DFT results

Crystal	Space group	Method	Remark	Relative energy vs. the P-6m2 polymorph [meV atom⁻¹]
TiTa	R-3m	PET-MAD-S 1.6 (machine-learned potential)	-	-10.16
zinc-blende AlN	-	r²SCAN+rVV10	-	-485.8
GaTe	R3m	PET-OMAD-S (machine-learned potential)	doubtful: it includes the strain energy of another functional's geometry	-0.01
NiCu	Cmmm	MEAM (force field)	-	76.26
SrCaO2	P4/mmm	rigid-ion Morse (force field)	-	-74.48
6H-SiC	P63mc	LAK	doubtful: it includes the strain energy of another functional's geometry	-477.3
TiAl	R-3m	SCAN	doubtful: it includes the strain energy of another functional's geometry	73.05
TlSe-type InGaSe2	-	rev-vdW-DF2	-	9.06